Computed values

| formula | system | functional | remark | result |
|---|---|---|---|---|
| amorphous SiO2 with 4.1 OH per nm² | surface O atom (bonded to H and Si, and to Si of the adsorbate; donating an H bond to O; 0.1 Å below the adsorbate-free surface's top heavy atom) beside intact adsorbed SiF2, coverage 0.69 per nm² | r²SCAN+rVV10 | one small patch, and a learned potential made the glass; the surface is metastable, as it has a lower form; at best metastable, as a reacted form is lower | bond length d(O-H) 1.02 Å; bond length d(O-Si) 1.65 Å; d(O–Si_ads) 2.02 Å; H···O distance of the donated hydrogen bond 1.51 Å |
| amorphous Al2O3 surface with OH at an areal density of 7.2 nm⁻² | surface O atom (bonded to H and Al, and to Si of the adsorbate; donating an H bond to I; 0.3 Å below the adsorbate-free surface's top heavy atom) beside reacted SiI4 (split into I3Si (on O) and I (with no bond to the surface)), coverage 0.90 per nm² | r²SCAN+rVV10 | one small patch, and a learned potential made the glass; the surface is metastable, as it has a lower form; other products may be lower | bond length d(O-H) 1.02 Å; bond length d(O-Al) 2.09 Å; d(O–Si_ads) 1.68 Å; H···I distance of the donated hydrogen bond 2.31 Å |